Formula  Space group  Method  Calculated least direct gap [eV]
tetragonal CuK₃Ge₄  P4̄m2, #115  DFT-PBE  0.39